Formula & Space group & System & Method & Remark & Substitution energy [eV] \\
\hline
Si2GeN4 & P21/m & O atom occupying a N lattice site (site 4 of 4), 1 in every 16 substituted & MACE-MPA-0 (machine-learned potential) & - & -1.98 \\
CdHgSeTe & R3m & Br substituting for Se, 1 in 7 & LDA & doubtful: it includes the strain energy of another functional's geometry & 0.00 \\
inverse spinel cadmium stannate & Imma & P atom occupying an O lattice site (next to 3 Cd and 1 Sn), 1 in every 16 substituted & PBEsol & doubtful: it includes the strain energy of another functional's geometry & 4.45 \\
manganese sulfide (MnS) & Fm-3m & Cr atom occupying a Mn lattice site, 1 in every 16 substituted & PBEsol & not the ground state & -0.06 \\
Pb6SeTe5 & P-3m1 & Bi atom occupying a Pb lattice site (site 3 of 3), 1 in every 18 substituted & r2SCAN & - & 1.35 \\
W-Nb compound WNb3 & Pmmm & Ta atom occupying a Nb lattice site (site 2 of 3), in-plane biaxial strain of -0.8%, (100) orientation (pseudocubic {110}), 1-in-24 substitution & r2SCAN & - & 0.03 \\
titanium selenide (Ti3Se4) & P63/m & Te atom occupying a Se lattice site (4-fold site), 1 in every 16 substituted & BLYP & doubtful: it includes the strain energy of another functional's geometry & 0.95 \\
GaAlP2 & P3m1 & Zn substituting for Al, 1 in 9 & PBEsol & - & 1.40 \\
tungsten molybdenum oxide (WMoO6) & P4/nmm & Nb atom occupying a Mo lattice site, 1 in every 4 substituted & PET-OMAD-S (machine-learned potential) & - & -1.06 \\
Th4AsP3 & Im-3m & Sn substituting for As, 1 in 4 & AM05 & doubtful: it includes the strain energy of another functional's geometry & 2.35 \\
cobalt nickel silicide (CoNi3Si4) & R3 & Ge atom occupying a Si lattice site (next to 1 Co, 6 Ni and 6 Si), 1 in every 16 substituted & r2SCAN & - & 0.87 \\
L12 Pt3In & Pm-3m & Ag substituting for In, 1 in 8 & MACE-MPA-0 (machine-learned potential) & - & 1.77 \\
tungsten molybdenum selenide (WMoSe4) & P-6m2 & Sb atom occupying a Mo lattice site, 1 in every 4 substituted & rev-vdW-DF2 & - & 4.65 \\
CdAl2SO3 & R-3m & Ag atom occupying a Cd lattice site, 1 in every 4 substituted & PBEsol & - & 2.04 \\
hafnium titanium silicide (HfTi3Si8) & C222 & Zr atom occupying a Ti lattice site (site 2 of 2), 1 in every 6 substituted & LDA & - & 0.11 \\
NbWS3Te & P3m1 & Sb atom occupying a Nb lattice site, 1 in every 4 substituted & SevenNet-l3i5 (machine-learned potential) & doubtful: it includes the strain energy of another functional's geometry & 2.97 \\